| Formula | Symmetry | Theory | Result |
|---|---|---|---|
| Mn-Co-Sn compound MnCoSn₄ | I4/m | DFT-r2SCAN | nearest-neighbour Mn–Co distance 2.70 Å; nearest-neighbour Co–Sn distance 2.71 Å; nearest-neighbour Mn–Sn distance 2.86 Å |
| LaPt₄Ge₁₂ (lanthanum platinum germanide) | Im3̄ | DFT-r2SCAN | nearest-neighbour Pt–Ge distance 2.50 Å; nearest-neighbour La–Ge distance 3.34 Å |
| AgGeO(AsO₄) | C2/c | DFT-r2SCAN | nearest-neighbour As–O distance 1.69 Å; nearest-neighbour Ge–O distance 1.80 Å; nearest-neighbour Ag–O distance 2.36 Å |
| ZnInCrS₄ (zinc indium chromium sulfide) | Imma | DFT-r2SCAN | nearest-neighbour Zn–S distance 2.33 Å; nearest-neighbour Cr–S distance 2.43 Å; nearest-neighbour In–S distance 2.57 Å |
| La₁₀Ga₃Sb₃ (lanthanum gallium antimonide) | P6̄2m | DFT-r2SCAN | nearest-neighbour La–Ga distance 3.18 Å; nearest-neighbour La–Sb distance 3.21 Å |
| Ba-Sr-Mg-Zn compound BaSrMgZn | F4̄3m | DFT-r2SCAN | nearest-neighbour Ba–Zn distance 3.59 Å; nearest-neighbour Sr–Mg distance 3.59 Å |
| Ga₂Te₂S | Cc | r²SCAN+rVV10 | nearest-neighbour Ga–S distance 2.23 Å; nearest-neighbour Ga–Te distance 2.64 Å |
| Sc-In-Ga compound Sc₈InGa₂ | Immm | DFT-r2SCAN | nearest-neighbour Sc–Ga distance 2.86 Å; nearest-neighbour Sc–Sc distance 3.01 Å; nearest-neighbour Sc–In distance 3.09 Å |
| Ce₂Te₅ (cerium telluride) | Cmcm | r²SCAN+rVV10 | nearest-neighbour Te–Te distance 3.14 Å; nearest-neighbour Ce–Te distance 3.25 Å |
| BaSnI₄ (barium tin iodide) | C2/m | r²SCAN+rVV10 | nearest-neighbour Sn–I distance 3.17 Å; nearest-neighbour Ba–I distance 3.40 Å |
| K-Na-Mg-Pb compound K₃NaMg₂Pb₂ | Pm | DFT-r2SCAN | nearest-neighbour Mg–Pb distance 2.83 Å; nearest-neighbour Na–Pb distance 3.44 Å; nearest-neighbour K–Pb distance 3.65 Å |
| Sr₆Ga₂RuO₁₂ (strontium gallium ruthenium oxide) | C2/m | DFT-r2SCAN | nearest-neighbour Ru–O distance 1.90 Å; nearest-neighbour Ga–O distance 1.92 Å; nearest-neighbour Sr–O distance 2.44 Å |
| TlBiCo₂Cl₈ (thallium bismuth cobalt chloride) | R3̄ | r²SCAN+U+rVV10 | nearest-neighbour Co–Cl distance 2.20 Å; nearest-neighbour Bi–Cl distance 2.72 Å; nearest-neighbour Tl–Cl distance 3.55 Å |
| TlCuMn₂Cl₈ (thallium copper manganese chloride) | P3̄ | r²SCAN+U+rVV10 | nearest-neighbour Mn–Cl distance 2.28 Å; nearest-neighbour Cu–Cl distance 2.36 Å; nearest-neighbour Tl–Cl distance 3.47 Å |
| Rb₂Cr₃MoF₁₂ (rubidium chromium molybdenum fluoride) | C2/m | r²SCAN+U | nearest-neighbour Cr–F distance 1.94 Å; nearest-neighbour Mo–F distance 2.04 Å; nearest-neighbour Rb–F distance 2.80 Å |
| Ag₂CuSnTe₄ (silver copper tin telluride) | I4̄2m | r²SCAN+rVV10 | nearest-neighbour Cu–Te distance 2.55 Å; nearest-neighbour Ag–Te distance 2.74 Å; nearest-neighbour Sn–Te distance 2.80 Å |
| Mg-Co-Bi compound Mg₁₄CoBi | P6̄m2 | DFT-r2SCAN | nearest-neighbour Mg–Co distance 2.98 Å; nearest-neighbour Mg–Mg distance 3.02 Å; nearest-neighbour Mg–Bi distance 3.15 Å |
| Zr-Ti-Zn compound Zr₂TiZn | P4/mmm | DFT-r2SCAN | nearest-neighbour Zr–Ti distance 2.99 Å; nearest-neighbour Zr–Zn distance 2.99 Å |
| Ca-Hf-Pd compound CaHfPd₂ | P4/mmm | DFT-r2SCAN | nearest-neighbour Hf–Pd distance 2.79 Å; nearest-neighbour Ca–Pd distance 3.19 Å |
| Mg3Mn4S8 | C2/m | DFT-r2SCAN | nearest-neighbour Mn–S distance 2.40 Å; nearest-neighbour Mg–S distance 2.57 Å |
| C₁₄H₈Cl₂FeN₅S₂ | P1̄ | r²SCAN+rVV10 | nearest-neighbour C–H distance 1.08 Å; nearest-neighbour C–N distance 1.30 Å; nearest-neighbour C–C distance 1.36 Å; nearest-neighbour C–S distance 1.71 Å; nearest-neighbour Fe–N distance 2.03 Å; nearest-neighbour Fe–Cl distance 2.22 Å |
| Sr2PH | P21/c | DFT-r2SCAN | nearest-neighbour Sr–H distance 2.49 Å; nearest-neighbour Sr–P distance 3.07 Å |
| Y-Pd-Bi compound YPd₇Bi₂ | I4/mmm | DFT-r2SCAN | nearest-neighbour Pd–Bi distance 2.77 Å; nearest-neighbour Y–Pd distance 2.86 Å |
| Mg-Zn-Ga compound Mg₈ZnGa₂ | Immm | DFT-r2SCAN | nearest-neighbour Mg–Zn distance 2.80 Å; nearest-neighbour Mg–Ga distance 2.84 Å; nearest-neighbour Mg–Mg distance 2.98 Å |